tetragonal LaAuZnGa2 (I-4m2, no. 119), using the LaCuZnGa2 cell parameters
functional: DFT-HSE06
density of states within about 0.2 eV of the Fermi energy: 0.280 states/eV per atom

HfPt5 (Cmmm)
functional: DFT-HSE06
density of states within about 0.2 eV of the Fermi energy: 0.534 states/eV per atom

orthorhombic Au3Cu5 (Cmmm, no. 65), +2.4% (001) biaxial strain
functional: r²SCAN-L
density of states within about 0.2 eV of the Fermi energy: 0.270 states/eV per atom
E(ε) − E(0): 5.935 meV/atom
average of the two in-plane principal stresses (tension taken as positive): 1.976 GPa

tetragonal VNi2Zn (P4/mmm, no. 123), using the VRu2Zn cell parameters
functional: PBEsol+SOC
density of states within about 0.2 eV of the Fermi energy: 1.138 states/eV per atom
maximum local spin moment: 0.945 μ_B
maximum absolute site-resolved orbital moment m_orb: 0.018 μ_B

trigonal NbSnS2Se2 (P-3m1, no. 164), -1.2% (0001) biaxial strain
functional: optB88-vdW
density of states within about 0.2 eV of the Fermi energy: 0.373 states/eV per atom

hexagonal NiSn (P63/mmc, no. 194), using the IrSn cell parameters
functional: optB88-vdW
density of states within about 0.2 eV of the Fermi energy: 0.744 states/eV per atom
maximum local spin moment: 0.000 μ_B

orthorhombic CrRh (Pmma, no. 51)
functional: HSE03
density of states within about 0.2 eV of the Fermi energy: 0.919 states/eV per atom
average Fermi velocity: 3.995 10⁵ m/s

rhombohedral CaPdAuZn (R3m, no. 160), using the CaPdCuZn cell parameters
functional: DFT-r2SCAN
density of states within about 0.2 eV of the Fermi energy: 0.335 states/eV per atom
average Fermi velocity: 7.852 10⁵ m/s
intraband plasma frequency ωp (isotropic average): 5.777 eV
Drude plasma frequency for light polarized in the basal plane: 6.339 eV
ħω_p,c: 4.445 eV
directionally averaged resistivity–mean free path product: 13.45 10⁻¹⁶ Ω m²